Simulation summary

A neutral I vacancy (site 1 of 4) in Li2MnI5 (space group Cm) (32-atom cell) was studied in PBEsol, where its calculated energy of the lowest unoccupied state relative to the highest occupied state equals 0.000 eV and its calculated largest E$_{g}$ near the Fermi energy equals 0.396 eV. A neutral As-on-Te antisite in IrAsTe (space group P21/c) (24-atom cell) was studied in PBEsol, where its calculated energy of the lowest unoccupied state relative to the highest occupied state equals 0.000 eV.